According to HSE06, AgAuCuSbTe4 (#16) (remark: without LO-TO splitting) has a top zone-centre optical mode of 151 1/cm.
According to TASK, CdCu2Zn2Se5 (#160) has a D(E) averaged from about 0.2 eV below to about 0.2 eV above E_F of 0.457 states/eV per atom.